Computed values

RbAgSe3 (rubidium silver selenide) (space group C2/c, #15), Sb_Se (4-fold site), 1 in 18 by r2SCAN meta-GGA -> cell spin magnetic moment 1 μB, largest single-site spin moment (m_max) 0.292 μB
Pb2ScTaO6 (lead scandium tantalum oxide) (space group Pmm2, #25), Cl_O (site 3 of 5), 8.33% Cl by PBE0 (remark: doubtful) -> cell spin magnetic moment 0.000 μB, largest single-site spin moment (m_max) 0.000 μB
Ca3FeN3 (space group P63/m), neutral N vacancy, 28-atom cell by r2SCAN meta-GGA (remark: doubtful) -> cell spin magnetic moment 0.603 μB
2H-WTe2, Au_W, 1 in 8 by DD-RSH-CAM (remark: doubtful) -> cell spin magnetic moment 0.500 μB, largest single-site spin moment (m_max) 0.545 μB
Be2Cl3I (space group Cm, #8), Ga_Be, 1 in 12 by r2SCAN+D3(BJ) -> cell spin magnetic moment 1 μB, largest single-site spin moment (m_max) 0.321 μB
K3CrO8 (space group I-42m), Rb substituting for K (12-fold site), 1 in 6 by LDA+U -> cell spin magnetic moment 2 μB, largest single-site spin moment (m_max) 1.242 μB
CrAuF6 (chromium gold fluoride) (space group R-3, #148), Cd_Cr, 1 in 4 by r2SCAN+rVV10 -> cell spin magnetic moment 6 μB, largest single-site spin moment (m_max) 1.898 μB
Na5NpO6 (sodium neptunium oxide) (space group C2/m, #12), Mg_Na (site 3 of 3), 1 in 15 by PBEsol+U -> cell spin magnetic moment 1 μB, largest single-site spin moment (m_max) 0.575 μB
CoGeO3 (space group C2/c), Al substituting for Ge, 1 in 8 by r2SCAN meta-GGA -> cell spin magnetic moment 25 μB, largest single-site spin moment (m_max) 2.763 μB
MgAg2TiSe4 (space group I-4), neutral Ti-on-Mg antisite, 32-atom cell by DFT-LDA (remark: doubtful: the moment doesn't fit the electron count, so bands are partly filled on this k-mesh) -> cell spin magnetic moment 1.705 μB, largest single-site spin moment (m_max) 0.988 μB
NiZnGeO4 (space group Cmcm, #63), F_O (3-fold site), 12.5% F by DFT (PBEsol) (remark: not the ground state; doubtful: the moment doesn't fit the electron count, so bands are partly filled on this k-mesh) -> cell spin magnetic moment 3.316 μB, largest single-site spin moment (m_max) 1.429 μB
wurtzite MgTe (space group P6_3mc, #186), Y_Mg, 1 in 24 by r2SCAN meta-GGA (remark: doubtful: the moment doesn't fit the electron count, so bands are partly filled on this k-mesh) -> cell spin magnetic moment 0.875 μB, largest single-site spin moment (m_max) 0.377 μB
BaCo2S3 (barium cobalt sulfide) (space group Cmcm, #63), As_S (4-fold site), 1 in 12 by HSE03 (remark: doubtful: the result may owe much to the strain of another method's geometry) -> cell spin magnetic moment 19 μB, largest single-site spin moment (m_max) 2.307 μB
KH3Cu2P2O8F2 (space group C2/m, #12), neutral F_i, 36-atom cell by MS-B86bl -> cell spin magnetic moment 4.999 μB, largest single-site spin moment (m_max) 0.891 μB
RaSrNiWO6 (space group F-43m), N substituting for O, 1 in 24 by BEEF-vdW (remark: not the ground state; doubtful: the moment doesn't fit the electron count, so bands are partly filled on this k-mesh) -> cell spin magnetic moment 7.666 μB, largest single-site spin moment (m_max) 1.628 μB
RbKZnGe (rubidium potassium zinc germanide) (space group Amm2, #38), Ba_K, 1 in 8 by r2SCAN meta-GGA (remark: doubtful) -> cell spin magnetic moment 0.000 μB, largest single-site spin moment (m_max) 0.000 μB